Computed values

r2SCAN run on PrAu2Cd (Fm-3m) (remark: not the ground state; doubtful: the cells may be in different spin or electronic states, so their differences needn't come from the stated change) finished: magnetic moment per atom = 0.62 Bohr magnetons per atom
HSE06@PBE run on Hf2SeSF4 (P4/mmm) finished: calculated bandgap = 2.19 eV
GLLB-SC run on hexagonal potassium antimonide, at 1.5 gigapascals finished: calculated bandgap = 2.57 eV; vs experiment: K3Sb (hexagonal, Na3As type, P63/mmc): band gap = 1.1 eV (n-type)
PBEsol run on KTaO3 (Pm-3m), +0.8% biaxial strain in the (111) plane (remark: doubtful) finished: directional harmonic mean hole mass ⟨1/m_h*⟩⁻¹ = 1.462 m_e